First-principles data

crystal; space group; theory; volume [Å³ per atom]
YCr2MoO6; R3, #146; r2SCAN+U; 11.2
ZrZn2Sn; P4/mmm, #123; r2SCAN; 18.1
Y5Co2Pt; I4/mcm; r2SCAN; 23.2
NbPtCuZn; F-43m; r2SCAN; 14.7
Zr2Cr30P19; P-6, #174; r2SCAN; 12.8
ScNi5Al7; Imm2, #44; r2SCAN; 13.4
Rb2MgP2Se6; P21/c, #14; r2SCAN+rVV10; 28.6
Hf6RuIr5; P2/m, #10; r2SCAN; 17.3